tetragonal RuSrO3 (space group I4/mcm) (under biaxial strain of -1% in the (001) plane) was studied in GGA-PBEsol, where its strain normal to the (001) plane equals 0.851 %.

Within GGA-PBE, ordered Ge0.5Si0.5O2 (space group I-4) (under biaxial strain of +2.25% in the (001) plane) is found to have a strain normal to the (001) plane of -1.493 %.

Within r²SCAN, ZrTi4N5 (space group I4/m) (+2% biaxial strain in the (001) plane) is found to have a strain normal to the (001) plane of -0.887 %.

Si2CGe (space group P-4m2) (under biaxial strain of +1% in the (001) plane) was studied in GGA-PBE, where its strain normal to the (001) plane equals -0.847 %.

NaK2Cl3 (space group I4/mmm) (under biaxial strain of -1% in the (001) plane) was studied in GGA-PBE, where its strain normal to the (001) plane equals 0.376 %.

Within r²SCAN, FeGa3 (space group P42/mnm) (-1% biaxial strain in the (001) plane) is found to have a strain normal to the (001) plane of 0.976 %.

Within GGA-PBE, NiCoSi4 (space group P4/mmm) (under biaxial strain of -3.6% in the (001) plane) is found to have a strain normal to the (001) plane of 4.673 %.

Within GGA-PBEsol, Au2Mn (space group I4/mmm) (under biaxial strain of +1.6% in the (001) plane) is found to have a strain normal to the (001) plane of -1.911 %.